DyGaPd (#62) | r2SCAN meta-GGA | imaginary part of the dielectric constant due to interband transitions at 0.5 eV 76 | imaginary part of the dielectric constant due to interband transitions at 0.75 eV 62 | imaginary part of the dielectric constant due to interband transitions at 1 eV 39 | imaginary part of the dielectric constant due to interband transitions at 1.25 eV 30 | imaginary part of the dielectric constant due to interband transitions at 1.5 eV 20 | imaginary part of the dielectric constant due to interband transitions at 2 eV 13
CsF4I (#140) | r2SCAN meta-GGA | mean Cs Bader volume 36.6 Å^3 | mean I Bader volume 25.8 Å^3 | mean F Bader volume 18.1 Å^3
CrO12Ru2Sr6 (#12) | r²SCAN+U | Fermi-level density of states 0.34 per eV per atom
GaI4KTl2 (#10) | r²SCAN+rVV10 | principal component of the electric field gradient at the potassium site -0.25 ×10²¹ V/m² | quadrupole asymmetry parameter for potassium 0.79 | abs(CQ) for K 0.360 MHz | highest-frequency K NQR line 0.198 MHz | principal component of the electric field gradient at the gallium site 0.188 ×10²¹ V/m² | quadrupole asymmetry parameter for gallium 0.04
Cs2I8Sr3 (#12) | r²SCAN+rVV10 | nearest-neighbour Sr–I distance 3.24 Å | nearest-neighbour Cs–I distance 3.76 Å
Ag2Al6Ga3 (#166) | r2SCAN meta-GGA | unscreened Drude ħω_p 8.16 eV | lowest principal unscreened plasma frequency 6.75 eV | lowest plasmon energy 14.50 eV | localized surface plasmon resonance quality factor −ε1/ε2 at 633 nm 2.1 | αs (opaque sample) 12 % | light transmittance τv of a 10 nm layer 10 %
PtZn2 (#71) | r2SCAN meta-GGA | formation energy per atom -0.48 eV atom⁻¹
BaCu5La4O12 (#83) | r²SCAN+U | mean Ba Bader volume 22.6 Å^3 | mean La Bader volume 18.0 Å^3 | mean Cu Bader volume 10.2 Å^3 | mean O Bader volume 12.1 Å^3